DFT results

PBEsol run on ordered W0.6Mo0.4 (Fmmm, No. 69), (010) surface, 4.5 Å film finished: E_surf = 3.23 J/m^2
PBE+D3(BJ) run on In2PN (P-4m2) finished: maximum zone-centre vibrational frequency of the computational cell = 453.5 cm-1, formation energy referenced to the F-43m phases of InP and InN = 135.5 meV atom⁻¹
PBEsol run on CoV2O6 (C2/m, No. 12), neutral F at an interstitial site, 27-atom cell (remark: doubtful) finished: total spin magnetic moment of the cell = 10 Bohr magnetons
GFN1-xTB (tight binding) run on NbWSe4 (P-3m1, No. 164), Ta-for-W substitution, 1 in 6 finished: density of electronic states g(E) within roughly 0.4 eV on either side of the Fermi level = 0.713 states/eV per atom
PBEsol run on Cu2Al3 (C2/m, No. 12), (010) surface, 8.7 Å film finished: vacuum work function = 4.17 eV
optB88-vdW run on ordered Si0.5Sn0.5 (P3m1, No. 156), As-for-Sn substitution (next to 3 Si and 1 Sn), 1 in 12 finished: density of electronic states g(E) within roughly 0.4 eV on either side of the Fermi level = 0.232 states/eV per atom
PBE+rVV10L run on Nb2SC MAX phase, (11-20) surface, 8.2 Å film (remark: doubtful: it includes the strain energy of another functional's geometry) finished: E_surf = 2.24 J/m^2
PBEsol run on Al3NPAs (P3m1, No. 156), (11-20) surface, 7.3 Å film finished: E_surf = 0.42 J/m^2
HSE06 run on HfSiO4 (P-421m, No. 113), (100) surface, 9.0 Å film finished: computed bandgap energy = 6.38 eV; vs lab value: bulk HfSiO4 (amorphous): band gap 6.0 eV
r²SCAN run on GeSi2C2Sn (P3m1, No. 156) finished: density of electronic states g(E) within roughly 0.4 eV on either side of the Fermi level = 0.091 states/eV per atom
AM05 run on Mg2Sc (P63/mmc, No. 194), (10-10) surface, 5.5 Å film finished: density of electronic states g(E) within roughly 0.2 eV on either side of the Fermi level = 1.477 states/eV per atom
PBE+D3(BJ) run on HfTiSn2S8 (P3m1, No. 156) finished: computed max. energy gap near EF = 0.425 eV, computed energy gap between occupied and unoccupied states = 0.425 eV
PBE run on PdNiGe2 (Pmn21, No. 31), (100) surface, 7.0 Å film finished: vacuum work function = 4.37 eV
PBE run on ordered CaSe0.5Te0.5 (R-3m, No. 166) finished: formation energy = -1.82 eV atom⁻¹
revPBE run on phi-AgIn2 (I4/mcm, No. 140), (101) surface, 10.8 Å film finished: computed bandgap energy = 0.00 eV; vs lab value: bulk AgIn2 (C16, I4/mcm): band gap 0 eV (a metal, no gap)
rev-vdW-DF2 run on CdCoCl4 (C2/m, No. 12), 2D slab, 2 layers finished: magnetization M = 0.50 μB/atom
PBEsol run on Zn3S2Se (P3m1, No. 156), Cd-for-Zn substitution (site 6 of 6), 1 in 18 finished: substitutional energy = 0.55 eV
HSE06@PBE run on ordered Cd0.5Zn0.5S (R3m, No. 160), (11-20) surface, 5.9 Å film finished: computed bandgap energy = 3.03 eV
PBE run on Li2ZrN2 (P-3m1, No. 164), (10-11) surface, 10.0 Å film finished: EA = 2.29 eV
PBE+D3(BJ) run on ordered Hf0.8Ti0.2S2 (C2/m, No. 12) finished: mean interlayer spacing ⟨d⟩ = 5.712 Å
SCAN run on Si-I, (001) surface, 9.6 Å film, hydrogen-capped (remark: doubtful: it includes the strain energy of another functional's geometry) finished: E_surf with the bulk solid and H2 molecules as reference states = 0.441 J/m^2
optB88-vdW run on In4Ga2TeSe5 (Cm, No. 8), 2D slab, 2 layers (remark: doubtful) finished: EA = 5.05 eV
PBEsol run on TiSnGeSiO8 (P1, No. 1) finished: conduction-band effective mass = 1.01 m_e
PBEsol run on Sn2Sb2Se5 (Cm, No. 8) finished: atomic volume = 27.4 Å³/atom
SevenNet-l3i5 (machine-learned potential) run on MgZnAl4O8 (F-43m, No. 216), neutral native O interstitial, 28-atom cell, from the pure elements finished: ΔEf = 2.77 eV
PBE run on ordered CdSe0.5Te0.5 (P-4m2, No. 115), As-for-Se substitution, 1 in 8 (remark: doubtful) finished: total spin magnetic moment of the cell = 0.302 Bohr magnetons, largest single-site spin moment (m_max) = 0.042 Bohr magnetons
PBEsol run on ordered Hf0.5Ti0.5Si (Pmn21, No. 31), (100) surface, 7.4 Å film finished: vacuum work function = 3.84 eV
PBEsol run on RuCoGeSi, (100) film, about 14 Å thick (on the ordered crystal's own axes) finished: density of electronic states g(E) within roughly 0.2 eV on either side of the Fermi level = 0.548 states/eV per atom, spin polarisation of the electronic states near the Fermi level = -10.19 %, largest single-site spin moment (m_max) = 0.622 Bohr magnetons
LDA run on hexagonal MnNiGe finished: magnetization M = 0.86 μB/atom
r²SCAN run on Rb5H4Cl (I4/mmm), (001) surface, 9.3 Å film (remark: doubtful: it includes the strain energy of another functional's geometry) finished: E_surf = 0.12 J/m^2
LDA run on alpha-quartz GeO2 (P3221), (0001) surface, 7.6 Å film finished: EA = 5.85 eV
PET-OMat-S (machine-learned potential) run on Zr3N4 (I-43d, No. 220), neutral Zr monovacancy, 28-atom cell, Zr-rich finished: ΔEf = 11.19 eV